With PET-OMAD-S (machine-learned potential), we obtain for Sn2Mg2SeTe3 (space group R-3m) an incompressibility of 47 GPa.
Calculations on Ca3RuFe2O9 (space group P4/mmm) (on the lattice of Sr3RuFe2O9) with PBEsol+SOC yield a DOS within ~0.4 eV of E_F of 0.417 states/eV per atom, a maximum local spin moment of 2.865 μB and a largest single-atom μ_orb (magnitude) of 0.028 μB.
Calculations on LaLuP2 (space group Imma) with MACE-MPA-0 (machine-learned potential) yield a volume of 24.3 Å^3/atom.
With PBEsol, we obtain for GaB3NPAs2 (space group Cm) a calculated E_g (direct) of 0.342 eV.
With HSE06, we obtain for Rb3BiAs6Se12 (space group P-3) a calculated density of 4.303 g/cm3, an average nearest-neighbor distance ⟨d_NN⟩ of 2.575 Å, a unit cell dimension a of 9.961 Å, a cell length c of 8.365 Å and an average distance from the Rb site to its first coordination shell of 3.850 Å.
Calculations on CdScAlSe2Te2 (space group C2) with GW (G0W0 from HSE06) yield a calculated E_g (direct) of 2.900 eV.
With HSEsol, we obtain for BaTiO3 (BTO) (space group I4/m) a calculated bandgap of 3.90 eV. Measurements on BaTiO3 (tetragonal, P4mm) find a band gap of 3.3 eV.
With BEEF-vdW, we obtain for W5Cu (space group P4/mmm) a formation enthalpy of 0.22 eV/atom.
With HSE12s, we obtain for Mn3N (space group P6322) a maximum local spin moment of 3.365 μB.
With PBEsol, we obtain for Ag2SiSe3 (space group Cc) a volume of 22.8 Å^3/atom.
With LDA, we obtain for orthorhombic AgCNS an electron effective mass m* of 0.83 m₀.
Calculations on La4PdCuZn2 (space group P-6m2) with r2SCAN+D3(BJ) yield an incompressibility of 26 GPa.